Q: What does r²SCAN+rVV10 give for the reaction Ga-O + NH3 → Ga-NH2 + H-O of one molecule with one Ga-O bond in amorphous InGaZnO4 (at one 2 Å bond picked for a low transition state, with the attacked Ga bonded to 5 O, and the leaving O to 2 Ga and 2 In at angles of 93°, 100° and 121° to the bond, before the molecule comes) (remark: a learned potential made the glass)?
A: The Bader charge on Ga at the site of attack is 1.94 e and the Bader charge on the leaving O atom is -1.31 e.

Task: estimate the optB88-vdW//rev-vdW-DF2 result for the reaction Hf(NH)F3* → HfF3* + NH* on Hf/N-terminated HfN(100) (remark: this method puts whole depositions too far uphill).
Answer: ΔE_rxn (species adsorbed separately) 1.82 eV

Task: estimate the r²SCAN+rVV10 result for dicobalt hexacarbonyl tert-butylacetylene adsorbed on bare rutile SnO2(110) (undissociated, 0.78 molecules/nm²).
Answer: closest bonding distance of adsorbate O to surface Sn 2.34 Å, largest Co-C bond length change upon adsorption -0.047 Å and largest C-O bond length change upon adsorption 0.019 Å

Task: estimate the r²SCAN+rVV10//rev-vdW-DF2 result for the reaction Al(Me-amd)(C2H5)2* → Al(C2H5)2* + Me-amd* on Al/Cu-terminated θ-CuAl2(101) (Me-amd: N,N'-dimethylacetamidinate) (remark: this method puts whole depositions too far uphill).
Answer: ΔE_rxn (species adsorbed separately) 0.24 eV

Task: estimate the ωB97M-V on a saddle from the learned potential OrbMol-v2 result for the gas-phase ligand exchange Ru(acac)2(CO)2 + AlH3 → RuH(acac)(CO)2 + AlH2(acac) (acac: acetylacetonate) (remark: not checked against measurements; DFT didn't confirm this saddle).
Answer: ΔE_el(separated reactants → TS) for step 2 of 2 on the singlet potential energy surface -177.2 kJ mol⁻¹

Q: What does GGA-PBEsol give for the band of the torsion of OH bonded to Si (mixed with the bend of MoH bonded to two N and O; the highest in wavenumber of 3 such; one mode per cell) at the reacting site after the step O-Mo(NMe2)3* → O-MoH(NMe2)2* + MeN=CH2 (earlier: Mo(NMe2)4 binds at O-H and loses NMe2 as HNMe2) on OH-terminated α-cristobalite SiO2(101) with 4.9 single Si-OH groups per nm² (computational cell 1.6 nm² in area) (remark: such values missed their lab check in r2SCAN+rVV10; the product may have lower forms)?
A: The harmonic vibrational frequency is 642 cm^-1.

Q: What does r²SCAN+rVV10 give for an O atom (bonded to H and C, and to La of the surface; donating an H bond to O) of intact adsorbed MeOH on clean (0001) surface of hexagonal La2O3 (surface coverage 0.83 nm⁻²) (remark: at best metastable, as a reacted form is lower)?
A: The d_O-H is 1.00 Å, the d_O-C is 1.42 Å, the O–La bond length to the surface is 2.64 Å, the H···O distance as donor D in D–H···O is 1.66 Å and the height along the surface normal, measured from the adsorbate-free slab's topmost heavy atom is 2.0 Å.

Q: What does PBEsol ΔSCF on r²SCAN+rVV10 geometries give for a surface Hf atom (bonded to 7 O, and to F of the adsorbate; 4.5 Å below the adsorbate-free surface's top heavy atom) beside reacted F2 (split into 2 × F (on Hf)) on amorphous HfO2 with 6.7 F atoms/nm² (surface coverage 0.84 nm⁻²) (remark: its lab check passed, but had no case like this; one small patch, and a learned potential made the glass; the surface is metastable, as it has a lower form; its calibration, in a metal, may not carry over; other products may be lower; less sure for a transition metal in a compound)?
A: The BE(Hf 4f7/2) relative to E_vac of the surface prior to adsorption (single-line experimental calibration) is 21.69 eV.

Task: estimate the r²SCAN+rVV10 result for the reaction O-Sn(NMe2)3* + H2O → O-Sn(NMe2)2(OH)* + HNMe2 (co-reactant's ligand exchange; following O-H* + Sn(NMe2)4 → O-Sn(NMe2)3* + HNMe2; the grafted Sn is bonded to one O and one OH of the surface) on hydroxyl-terminated β-Ga2O3(010), 5.8 terminal OH and 5.8 bridging OH per nm² (slab model with a 1.37 nm² lateral cell) (remark: the reference surface relaxed to a lower form; the saddle may be that of another motion).
Answer: zero-point vibrational contribution to the activation energy out of the adsorbed precursor state -0.08 eV and zero-point vibrational energy (ZPVE) correction to the TS energy, relative to the separated reactants 0.04 eV

Q: What does HSE06 ΔSCF give for a Ge atom (bonded to 3 Ge at 2.48 to 2.50 Å; 0.0 Å from the defect's centre; 0.5 Å into the Ge from the interface) at a Ge dangling bond (backed by three Ge) (charge -1; 0.5 Å into the Ge from the interface) in a stack of GeO2 on Ge(111) (remark: atoms' shifts narrowly missed their lab check; one small model of the interface)?
A: The Ge 2p core-level shift relative to the mean binding energy inside defect-free Ge is -1.17 eV.

Q: What does HSE give for a vacant O site near the interface of orthorhombic-phase HfO2(100) on amorphous SiO2 (3.0 Å into orthorhombic HfO2 from interface 2, site bonded to 4 Hf) (remark: one site in one model; this method missed its lab check)?
A: The effective U for charge state 0 is 1.35 eV and the effective U for charge state -1 is -0.28 eV.

Q: What does RPBE on r²SCAN geometries give for Ga replacing B in NbB2 [P6/mmm, no. 191] (remark: not checked against measurements)?
A: The dissolution energy of Ga with elemental bulk Ga and B as reference states is 3.65 eV.